Computed values

- ZrSiO4 (space group I4_1/amd, #141), Cr substituting for Zr (Cr_Zr): DD-RSH-CAM (remark: less sure for a partly filled d or f shell; this method missed its lab check) (+1/−1) defect level above the top of the valence band 1.60 eV, (+1/−1) defect level below the bottom of the conduction band 6.40 eV
- tausonite (SrTiO3), Pd substituting for Sr (Pd_Sr): r2SCAN with HSE06 band edges (remark: less sure for a partly filled d or f shell; the host's gap is unsure) (+2/+1) defect level above the top of the valence band 1.07 eV, (+2/+1) defect level below the bottom of the conduction band 2.26 eV, (+1/0) defect level above the top of the valence band 1.52 eV, (+1/0) defect level below the bottom of the conduction band 1.81 eV
- Pb2ZrTiO6 (space group R3m, #160), Re substituting for Zr (Re_Zr): HSE06 hybrid DFT (remark: spin-orbit coupling matters here, and is left out; less sure for a partly filled d or f shell; a charge may not be stable; the host's gap is unsure) (−1/−2) defect level above the top of the valence band 3.43 eV, (−1/−2) defect level below the bottom of the conduction band 0.49 eV
- wurtzite ZnO (space group P6_3mc, #186), Si–H complex (Si_Zn–H_i), spin state with total moment 1 μB for defect charge +2 and 0 μB for defect charge +1: HISS (remark: one charge is never the lowest (negative U); the pair isn't bound at some charges; this method missed its lab check) (+2/+1) defect level above the top of the valence band 1.65 eV, (+2/+1) defect level below the bottom of the conduction band 1.82 eV
- wurtzite BeO (space group P63mc), B on Be's site, net spin 1 μB at charge -2 and 0 μB at charge -3, in a metastable form at charge -3: DD-r2SCAN (remark: it has rearranged away from the named sites; one charge is never the lowest (negative U)) (−2/−3) defect level above the top of the valence band 9.61 eV, (−2/−3) defect level below the bottom of the conduction band 2.10 eV
- Zr on Mo's site beside an adatom of H in free-standing monolayer 2H-MoSe2: r2SCAN+rVV10 (remark: the same atoms are lower as another defect; such values missed their lab check) (0/−1) defect level above the top of the valence band 0.55 eV, (0/−1) defect level below the bottom of the conduction band 1.02 eV, absolute (0/-1) transition level (vacuum level = 0) -5.03 eV
- wurtzite AlN (space group P63mc), Be on Al's site next to a vacancy of N, net spin 0 μB at charge +2 and 1 μB at charge +1: r2SCAN meta-GGA (remark: this method missed its lab check) (+2/+1) defect level above the top of the valence band 0.94 eV, (+2/+1) defect level below the bottom of the conduction band 3.97 eV
- rutile TiO2 (space group P42/mnm), Re on Ti's site, net spin 1 μB at charge +2 and 2 μB at charge +1, in a metastable form at charge +1: DD-r2SCAN (remark: depends on the cell's size) (+2/+1) defect level above the top of the valence band 2.22 eV, (+2/+1) defect level below the bottom of the conduction band 1.26 eV
- Te-site Ge in free-standing 2H-MoTe2 single layer: dielectric-dependent range-separated hybrid r2SCAN (remark: a charge is only barely stable; such values missed their lab check) (+1/0) defect level above the top of the valence band 0.11 eV, (+1/0) defect level below the bottom of the conduction band 1.80 eV, absolute (+1/0) transition level (vacuum level = 0) -5.29 eV
- wurtzite GaN, Mn–N complex (Mn_Ga–N_i), global-minimum configuration found for each charge state: DD-r2SCAN (remark: not checked against measurements) (0/−1) defect level above the top of the valence band 2.60 eV, pressure coefficient of the energy separation from the VBM up to the (0/-1) level -4 meV/GPa, pressure derivative of the (0/-1) level depth below the conduction-band minimum 42 meV/GPa
- tetragonal BaTiO3 (space group P4mm), Au on Ti's site: DD-RSH-CAM (remark: the perfect host is probably unstable at 0 K; spin-orbit coupling matters here, and is left out; less sure for a partly filled d or f shell) (+1/−1) defect level above the top of the valence band 1.47 eV, (+1/−1) defect level below the bottom of the conduction band 2.85 eV, (−1/−2) defect level above the top of the valence band 2.31 eV, (−1/−2) defect level below the bottom of the conduction band 2.00 eV, (−2/−3) defect level above the top of the valence band 2.84 eV, (−2/−3) defect level below the bottom of the conduction band 1.47 eV
- α-quartz SiO2 (space group P3_221, #154), C–P complex (C_O–P_Si), spin state with total moment 2 μB for defect charge +1 and 1 μB for defect charge 0: HISS (remark: this method missed its lab check) (+1/0) defect level above the top of the valence band 4.03 eV, (+1/0) defect level below the bottom of the conduction band 4.94 eV
- hexagonal GeO2, F–Y complex (F_O–Y_Ge), global-minimum configuration found for each charge state: DD-r2SCAN (remark: not checked against measurements) (+1/0) defect level above the top of the valence band 2.65 eV, pressure coefficient of the energy separation from the VBM up to the (+1/0) level 46 meV/GPa, pressure derivative of the (+1/0) level depth below the conduction-band minimum 1 meV/GPa
- YAl3N4 (space group Cm), Au on Al's site, an ordered alloy, on the 2a site with 4 N neighbours at a mean 1.96 Å: HSE06 hybrid DFT (remark: spin-orbit coupling matters here, and is left out; less sure for a partly filled d or f shell; the host's gap may be too narrow) (+3/−1) defect level above the top of the valence band 0.80 eV, (+3/−1) defect level below the bottom of the conduction band 2.93 eV, (−1/−2) defect level above the top of the valence band 1.58 eV, (−1/−2) defect level below the bottom of the conduction band 2.15 eV
- Ge4SeS3 (space group P-1, #2), interstitial Cu atom (Cu_i), ordered alloy: HSE06 hybrid DFT (remark: a lower state may be missing; less sure for a partly filled d or f shell; this method missed its lab check) (+1/−1) defect level above the top of the valence band 1.18 eV, (+1/−1) defect level below the bottom of the conduction band 0.45 eV
- an extra Sb atom in phosphosilicate glass with one P to eight Si, mean over cells' lowest sites: r2SCAN meta-GGA (remark: not checked against measurements; the glass is a bond-switching model) (+3/+2) defect level above the top of the valence band 0.82 eV, (+2/+1) defect level above the top of the valence band 1.68 eV, (+1/0) defect level above the top of the valence band 2.94 eV, (0/−1) defect level above the top of the valence band 4.13 eV